First-principles data

When the etch step (*O)2SiF2 + HF(g) + NH3(g) → (*O)SiF3 + *OH + NH3(g) (HF breaking the Si-O back bond, with NH3 as the proton's relay; once the site has reacted with 1 HF) on amorphous SiO<sub>2</sub> surface bearing 4.1 OH per square nanometre (at a site where one Si atom starts bonded to F at 1.57, F at 1.57, O at 1.61, O at 1.61 Å, 1.45 nm² cell) is calculated with rev-vdW-DF2//r2SCAN+rVV10 (remark: not checked against measurements; a better way to the gas may need less; one patch of a glass that a learned potential made; one site of one small amorphous model; the surface is metastable, as it has a lower form), the desorption energy of the gaseous product is 0.73 eV.